Simulation summary

Q: What does PBEsol with a finer k-mesh on r2SCAN+rVV10 geometries give for the Mo(110)/w-Al₀.₆₇Sc₀.₃₃N(0001)/Mo(110) capacitor in short circuit (8 cation planes thick, ordered alloy with zigzag chains of the rarer cation, bcc Mo strained to fit the film, abrupt single-domain model, with 1 N removed and 1 O added for each outermost cation at its top interface, polarized away from the top interface) (remark: not checked against measurements; includes any change in the interface's reconstruction)?
A: The energy change from the stoichiometric interface, relative to N₂ and O₂ at 0 K, uncorrected is -2.17 eV per N replaced.